Simulation summary

At the r2SCAN level, LaScPd6 [P4/mmm] shows a density of states within about 0.4 eV of the Fermi energy of 0.407 states/eV per atom.
According to r2SCAN, neutral antisite Sc on the La sublattice (Sc(La)) (site 2 of 2) in La3Y12Sc [P4/mmm] (32-site supercell, all Δμ = 0 relative to the elemental phases) has a formation energy E_f of 0.10 eV.
At the OFR2 level, a Pt-for-Au substitution (Pt(Au)) in Sr8RhAu2 [C2/m] (site fraction 1/6) (remark: doubtful: it includes the strain energy of another functional's geometry) shows a substitution energy E_sub of -0.31 eV.
According to MACE-MPA-0 (machine-learned potential), a Fe-for-Ru substitution (Fe(Ru)) in V2Ru [I4/mmm] (site fraction 1/9) has a substitution energy E_sub of 0.65 eV.
According to PBEsol+DMFT, Co3Al [Fm-3m] has a highest long-lived on-site d-electron moment in the paramagnetic (PM) phase of 1.516 μB, a largest equal-time local magnetic moment of any d shell of 1.833 μB and a mass enhancement factor of 4.322.
According to BEEF-vdW, IrPt4Pd3 [I4/mmm] has a density of states within about 0.2 eV of the Fermi energy of 1.572 states/eV per atom.
According to EAM (force field), Co4Pd5Ni4 [I4/m] has a G_Hill of 49.92 GPa, an aggregate Young's modulus Y (VRH) of 136.1 GPa, a single-crystal elastic constant C11 of 209.3 GPa, a single-crystal elastic constant C12 of 135.5 GPa, a single-crystal elastic constant C13 of 152.7 GPa and a single-crystal elastic constant C33 of 197.6 GPa.
At the PBEsol level, the (11-20) surface of Hf2CSb [P63/mmc] (6.8 Å film) shows a density of states within about 0.2 eV of the Fermi energy of 0.515 states/eV per atom.
According to WC, the SrLaCuTe3 (010) surface [P21/m] (film 6.6 angstroms in thickness) has a valence band maximum below the vacuum level of 4.21 eV.
According to PBEsol, the Co8In (001) surface [I4/mmm] (film 7.1 angstroms in thickness) has an average nearest-neighbour interatomic distance of 2.358 Å, a slab thickness between the outermost nuclei of 6.008 Å and a shortest interatomic contact of 2.303 Å.
According to r2SCAN, P substituting for Se (3-fold site) in CuBSe2 [C2/m] (1 in 16) has a unit-cell parameter a of 10.22 Å, a b-axis length of 7.121 Å, a length of lattice vector c of 4.038 Å, a mean distance between the dopant and the closest atom of 1.939 Å and a relative change in mean atomic volume of -1.697 %.
According to LDA, a neutral Pt vacancy (site 4 of 7) in Fe3Pt13 [Amm2] (32-atom cell, Fe-rich) (remark: doubtful: it includes the strain energy of another functional's geometry) has a formation energy E_f of 1.60 eV.
At the PBEsol level, BaPtAuBiSb [P21/m] shows a bulk elastic modulus of 79 GPa.
At the PBEsol level, KAl2NbO6 [C2/c] shows a formation energy from the elements of -2.72 eV per atom.
According to HSE06, the ordered Cs0.5Rb0.5HCl2 (100) surface [I422] (film 3.6 angstroms in thickness) has a valence band maximum below the vacuum level of 7.78 eV.
According to PBEsol+DMFT, V3CrPt12 [Im-3m] has a highest long-lived on-site d-electron moment in the paramagnetic (PM) phase of 4.036 μB and a largest equal-time local magnetic moment of any d shell of 4.168 μB.
According to r2SCAN+SOC, the (100) surface of PdPtGe [P4/nmm] (7.7 Å film) has a calculated energy band gap of 0.00 eV.
According to rev-vdW-DF2, a neutral interstitial O atom (O(i)) in Ru3PtNi3Ge4 [P3m1] (33-atom supercell) has a density of states within about 0.4 eV of the Fermi energy of 0.668 states/eV per atom.
According to rVV10, a Se-for-S substitution (Se(S)) in SO3 [P21/c] (site fraction 1/8) has a calculated widest gap in the density of states around EF of 2.861 eV and a calculated E_LUMO − E_HOMO of 2.861 eV.
At the r2SCAN+D3(BJ) level, a neutral O vacancy defect (v(O)) (4-fold site) in K2Pb2Ge2O7 [P-3] (26-site supercell, all Δμ = 0 relative to the elemental phases) (remark: doubtful: it includes the strain energy of another functional's geometry) shows a formation energy E_f of 3.63 eV.
At the r2SCAN level, Ag substituting for Mg (next to 3 In, 3 Ir, 4 Mg and 1 Ni) in Mg4IrNiIn2 [P-6m2] (1 in 16) shows a density of states within about 0.4 eV of the Fermi energy of 0.444 states/eV per atom.
At the PBEsol level, TiGeO4 [I-4m2] shows a mean atomic volume of 11.0 Å3/atom.
According to PET-OMat-S (machine-learned potential), HgZn2S3 [P21] has a mean atomic volume of 22.3 Å3/atom.
At the HSE06 level, FeSi2 [Cmce] shows a calculated widest gap in the density of states around EF of 1.597 eV and a calculated E_LUMO − E_HOMO of 1.597 eV. Measurements on FeSi2 (Cmce) find a band gap of 0.86 eV (β, quasidirect).
At the LDA level, the YMn2PN (100) surface [Cmcm] (film 3.6 angstroms in thickness) shows a spin polarization P close to the Fermi level of -39.65 % and a maximum atom-resolved spin moment of 4.136 μB.
According to SCAN+rVV10, the SrOs2O6 (10-11) surface [P-31m] (film 10.2 angstroms in thickness) has a workfunction of 4.60 eV.
At the PBEsol level, a neutral Ni vacancy defect (v(Ni)) (4-fold site) in Ca2PdNi3As4 [P-4m2] (30-atom supercell) shows a density of states within about 0.4 eV of the Fermi energy of 0.510 states/eV per atom.
According to r2SCAN, a neutral Ti vacancy defect (v(Ti)) in Ti2AlC [R-3m] (28-site supercell, all Δμ = 0 relative to the elemental phases) has a formation energy E_f of 5.10 eV.
At the r2SCAN level, a neutral Nb vacancy (site 5 of 7) in Nb13Rh3 [Amm2] (32-atom cell) shows a density of states within about 0.4 eV of the Fermi energy of 0.866 states/eV per atom.
At the PBEsol level, the Sc5Bi4Se (100) surface [I4/mmm] (film 8.3 angstroms in thickness) shows a density of states within about 0.2 eV of the Fermi energy of 0.546 states/eV per atom.
At the PBEsol level, Cs2KI3 [P-3m1] shows a formation energy from the elements of -1.69 eV per atom.
At the PBEsol level, NdPtIn [P-62m] shows a unit-cell parameter a of 7.557 Å, a theoretical density of 11.32 g cm⁻³, an average nearest-neighbour interatomic distance of 2.890 Å and a shortest interatomic contact of 2.778 Å.